DFT results

1. cubic Co₂P [Fm3̄m], +0.75% biaxial strain in the (001) plane: PET-OMat-S (machine-learned potential) energy relative to the unstrained structure 1.957 meV per atom, mean in-plane normal stress in the tension-positive convention 3.652 GPa
2. monoclinic ordered ZrSe₁.₅Te₀.₅ [Cm], -0.5% biaxial strain in the (100) plane: PBE+D3(BJ) energy relative to the unstrained structure 0.476 meV per atom, mean in-plane normal stress in the tension-positive convention -0.542 GPa
3. tetragonal Co₃FeMnNi₃ [P4̄m2], -3% biaxial strain in the (001) plane: SevenNet-l3i5 (machine-learned potential) energy relative to the unstrained structure 14.47 meV per atom, mean in-plane normal stress in the tension-positive convention -7.399 GPa
4. MoTe₂, two-dimensional structure, +4.8% uniaxial strain along a shortest lattice vector: PBE energy relative to the unstrained structure 17.82 meV per atom, 2D uniaxial stress σ (positive in tension) 2.942 N/m
5. rhombohedral C [R3̄m], -1% biaxial strain in the (0001) plane: rev-vdW-DF2 energy relative to the unstrained structure 7.299 meV per atom, mean in-plane normal stress in the tension-positive convention -12.83 GPa
6. monoclinic C₃Si₃Sn₂ [Cm], +0.75% uniaxial strain along [001]: PET-OMat-S (machine-learned potential) energy relative to the unstrained structure 0.519 meV per atom, uniaxial stress (tension positive) 1.463 GPa
7. tetragonal ordered In₀.₅Al₀.₅Bi [P4̄m2], +1.6% biaxial strain in the (001) plane: LDA energy relative to the unstrained structure 3.006 meV per atom, mean in-plane normal stress in the tension-positive convention 0.858 GPa
8. tetragonal CCr₂NNb₂ [P4mm], -1.5% uniaxial strain along [100]: PET-OMAD-S (machine-learned potential) energy relative to the unstrained structure 2.406 meV per atom, uniaxial stress (tension positive) -4.583 GPa
9. orthorhombic Co₈Fe₂MnNi [Cmm2], -3.6% biaxial strain in the (001) plane: PBE (remark: doubtful) energy relative to the unstrained structure 23.38 meV per atom
10. TiVGe4 [F222], -2.4% biaxial strain in the (001) plane: PBEsol (remark: doubtful) energy relative to the unstrained structure 14.83 meV per atom
11. tetragonal GdLiOS [P4/nmm], +1% biaxial strain in the (001) plane, other dimensions held: MACE-MPA-0 (machine-learned potential) energy relative to the unstrained structure 2.031 meV per atom, mean in-plane normal stress in the tension-positive convention 1.930 GPa
12. trigonal ordered Mg₀.₅Zn₀.₅Te [P3m1], +0.8% biaxial strain in the (0001) plane: PBE+D3(BJ) energy relative to the unstrained structure 0.689 meV per atom, mean in-plane normal stress in the tension-positive convention 0.657 GPa
13. Co3NiSi8 [C2/m], +3% biaxial strain in the (100) plane, other dimensions held: GFN1-xTB (tight binding) energy relative to the unstrained structure 23.79 meV per atom, mean in-plane normal stress in the tension-positive convention 8.148 GPa
14. monoclinic Cu₂Ir₂MoW₃ [Pm], +3% biaxial strain in the (010) plane, other dimensions held: SevenNet-l3i5 (machine-learned potential) energy relative to the unstrained structure 44.41 meV per atom, mean in-plane normal stress in the tension-positive convention 14.71 GPa
15. spinel CdGa2O4 [Fd-3m], +1% uniaxial strain along [110]: PET-MAD-S 1.6 (machine-learned potential) energy relative to the unstrained structure 0.494 meV per atom, uniaxial stress (tension positive) 1.454 GPa
16. monoclinic AsIn₃PSb [Cm], -1.2% biaxial strain in the (001) plane: PBE energy relative to the unstrained structure 2.233 meV per atom, mean in-plane normal stress in the tension-positive convention -0.980 GPa
17. tetragonal FeMnNi₆ [P4/mmm], +0.75% biaxial strain in the (001) plane: SevenNet-0 (machine-learned potential) energy relative to the unstrained structure 0.687 meV per atom, mean in-plane normal stress in the tension-positive convention 1.295 GPa
18. Ti2Ru4RhAl3 [P4mm], -2.25% biaxial strain in the (110) plane: PET-OMAD-S (machine-learned potential) energy relative to the unstrained structure 17.84 meV per atom, mean in-plane normal stress in the tension-positive convention -9.909 GPa
19. hcp Mg, -2% biaxial strain in the (0001) plane: PET-OMAD-S (machine-learned potential) energy relative to the unstrained structure 4.700 meV per atom, mean in-plane normal stress in the tension-positive convention -1.785 GPa
20. ZrTa3WC5 [Cm], -0.75% biaxial strain in the (010) plane: MACE-MPA-0 (machine-learned potential) energy relative to the unstrained structure 2.747 meV per atom, mean in-plane normal stress in the tension-positive convention -5.225 GPa
21. orthorhombic CaMnO₄Sn [Imma], +1% uniaxial strain along [100]: MACE-MPA-0 (machine-learned potential) energy relative to the unstrained structure 0.507 meV per atom, uniaxial stress (tension positive) 1.131 GPa
22. CoCrS2Br2, sheet, -0.8% biaxial strain in its plane: PET-OMat-S (machine-learned potential) energy relative to the unstrained structure 1.092 meV per atom, mean in-plane stress (σ_xx + σ_yy)/2 (negative in compression) -0.830 N/m
23. layered α-AlLiO₂, +1.2% biaxial strain in the (0001) plane: rigid-ion Morse (force field) energy relative to the unstrained structure 3.620 meV per atom, mean in-plane normal stress in the tension-positive convention 5.964 GPa
24. hexagonal CMo₂N₂Nb [P6̄m2], +0.5% biaxial strain in the (11-20) plane: PET-OMat-S (machine-learned potential) energy relative to the unstrained structure 1.259 meV per atom, mean in-plane normal stress in the tension-positive convention 3.720 GPa
25. monoclinic Ge₂SeSn₂Te₃ [Cm], +1.6% uniaxial strain along [001], other dimensions held: PBE energy relative to the unstrained structure 0.999 meV per atom, uniaxial stress (tension positive) 0.709 GPa
26. trigonal GaN₃ScY [P3m1], -3% biaxial strain in the (0001) plane, other dimensions held: PET-OMAD-S (machine-learned potential) energy relative to the unstrained structure 32.91 meV per atom, mean in-plane normal stress in the tension-positive convention -16.23 GPa
27. Br₆PbZr, two-dimensional structure, +3% biaxial strain in its plane: PBEsol energy relative to the unstrained structure 4.924 meV per atom, mean in-plane stress (σ_xx + σ_yy)/2 (negative in compression) 0.459 N/m
28. Cd2STe [P3m1], -0.75% biaxial strain in the (0001) plane: PBEsol energy relative to the unstrained structure 0.947 meV per atom, mean in-plane normal stress in the tension-positive convention -0.602 GPa
29. AlCu [P21/m], +1% biaxial strain in the (010) plane: PET-MAD-S 1.6 (machine-learned potential) energy relative to the unstrained structure 1.403 meV per atom, mean in-plane normal stress in the tension-positive convention 1.637 GPa
30. tetragonal PbSeSnTe [P4/mmm], -3% biaxial strain in the (001) plane: LDA energy relative to the unstrained structure 27.33 meV per atom, mean in-plane normal stress in the tension-positive convention -5.477 GPa
31. monoclinic Al₂Ga₂GeO₈ [C2/m], -1% uniaxial strain along [001]: MACE-MPA-0+D3(BJ) (machine-learned potential) energy relative to the unstrained structure 0.835 meV per atom, uniaxial stress (tension positive) -2.548 GPa
32. monoclinic O₆V₂Zn [C2], +2.25% biaxial strain in the (001) plane: PBE (remark: doubtful: it includes the strain energy of another functional's geometry) energy relative to the unstrained structure -2.544 meV per atom